According to PET-MAD-S 1.6 (machine-learned potential), ordered Hg$_{0.75}$Zn$_{0.25}$Se$_{0.5}$Te$_{0.25}$S$_{0.25}$ (#6) has a volume of 28.3 Å³/atom.

At the WC level, Cu substituting for Zn in CdZnSSe (P3m1) (1 in 9) (remark: doubtful) shows a net spin moment of the cell of 0.474 μB and a largest spin moment on one atom of 0.089 μB.

According to r2SCAN+rVV10, the (110) surface of TiNbSi4 (F222) (8.4 Å film) (remark: doubtful: it includes the strain energy of another functional's geometry) has a surface energy of 2.69 J/m2.

At the r2SCAN+D3(BJ) level, the (001) surface of rock-salt NaF (#225) (11.3 Å slab) shows an electron affinity of 0.49 eV.

At the PBE level, a neutral tin vacancy (V$_{\mathrm{Sn}}$) in SnPtSSe$_{3}$ (#156) (24-atom cell, μ$_{i}$ = μ$_{i}$(pure element)) (remark: doubtful: it includes the strain energy of another functional's geometry) shows a defect formation energy of 3.29 eV.

According to RPBE, the (001) surface of rock-salt CdO (7.1 Å slab) has a density of states within about 0.2 eV of the Fermi level of 0.066 states/eV per atom.

At the PBE level, the (11$\bar{2}$0) surface of AgInTe$_{2}$ (#160) (7.0 Å slab) shows an electron affinity of 4.49 eV.

According to LDA, mercury on the indium site (Hg$_{\mathrm{In}}$) (site 1 of 2) in ordered In$_{0.5}$Ga$_{0.5}$P (#160) (1 of 8 replaced) has a calculated widest gap near the Fermi level of 0.359 eV and a calculated gap between filled and empty levels of 0.000 eV. In experiments on In0.5Ga0.5P (phase not stated), the band gap is 1.83 eV (p-type).

According to LDA, MgAl (#51) (remark: doubtful) has a highest zone-centre vibration of the computed cell of 320.5 cm⁻¹.

At the LDA level, Ba2SrCaSn4O12 (I4/mmm) shows a density of 6.692 g/cm³, a mean distance to the nearest neighbour of 2.181 Å, a lattice constant a of 5.726 Å, a lattice constant c of 16.18 Å, a mean distance from Sr to its 12 nearest neighbours of 2.837 Å and a mean distance from Ca to its 12 nearest neighbours of 2.822 Å.

At the PBE+D3 level, the (010) surface of GeSi$_{2}$N$_{4}$ (#11) (5.9 Å slab) shows an ionization energy of 6.19 eV.

According to PET-MAD-S 1.6 (machine-learned potential), a neutral Te vacancy (next to 3 W) in TaWTe4 (P-6m2) (24-atom cell, from the pure elements) (remark: doubtful: it includes the strain energy of another functional's geometry) has a defect formation energy of 3.12 eV.

According to PBE, the (010) surface of ordered Al$_{0.25}$Ga$_{0.75}$N (#8) (4.8 Å slab) has a mean distance to the nearest neighbour of 1.870 Å, a distance between the film's outermost nuclei of 3.311 Å and a shortest distance between two atoms of 1.806 Å.

At the LDA level, the (10$\bar{1}$0) surface of CdI2-type RhTe$_{2}$ (16.9 Å slab) shows a work function of 4.84 eV.

At the SevenNet-0 (machine-learned potential) level, tantalum on the hafnium site (Ta$_{\mathrm{Hf}}$) (site 1 of 2) in ordered Hf$_{0.75}$Zr$_{0.25}$S$_{2}$ (#164) (1 of 9 replaced) (remark: doubtful: it includes the strain energy of another functional's geometry) shows a substitution energy of 1.90 eV.

At the HSE06@PBE level, a sheet of ZrSn3S8 (P2/m) (2 layers) shows a calculated smallest direct gap of 2.127 eV.

According to vdW-DF2, an isolated sheet of Sn$_{3}$SiGeC$_{3}$ (#156) (1-layer slab) has a density of states at the Fermi level of 0.189 states/eV per atom.

At the LDA level, the (10$\bar{1}$0) surface of B4 MgO (5.7 Å slab) shows a calculated smallest direct gap of 3.076 eV. Experiment gives bulk MgO (magnesia, Fm-3m) a band gap of 7.8 eV.

According to r²SCAN, TiTaRe2 (Fm-3m) has a density of states within about 0.4 eV of the Fermi level of 0.511 states/eV per atom.

At the PBE+U level, the (010) surface of TiSiO4 (Cmmm) (12.5 Å film) (remark: doubtful: it includes the strain energy of another functional's geometry) shows a surface energy of 1.07 J/m2.

According to LDA, TaFe (Pm-3m) has a Poisson's ratio (Hill average) of 0.378, a longitudinal speed of sound in a polycrystal of 4.957 km/s, a transverse speed of sound in a polycrystal of 2.194 km/s and an elastic Debye temperature of 310.0 K.

At the LDA level, ordered SrZr$_{0.75}$Ti$_{0.25}$O$_{3}$ (#229) (remark: doubtful: it includes the strain energy of another functional's geometry) shows an energy of mixing from SrTiO3 and SrZrO3 in the Pm-3m structure of 14.17 meV/atom.

At the PBE level, Ti$_{3}$Ta$_{3}$Al$_{2}$C$_{4}$ (#156) shows an energy of formation of -0.75 eV/atom.

According to PET-MAD-S 1.6 (machine-learned potential), PbSiGe$_{2}$ (#160) has an elastic constant C44 of 25.75 GPa.